formula; system; functional; remark; result
ordered WSe1.5S0.5; ultrathin sheet, under an in-plane biaxial strain of +2%; DFT (PBEsol); -; "average nearest-neighbor distance ⟨d_NN⟩ 2.472 Å; out-of-plane distance between the outermost atoms 3.351 Å; shortest S–neighbor distance in the first coordination shell 2.408 Å; maximum first-shell bond length around sulfur 2.417 Å"
ordered AlSe0.5S0.5; ultrathin sheet; DFT (PBEsol); doubtful; average nearest-neighbor distance ⟨d_NN⟩ 2.383 Å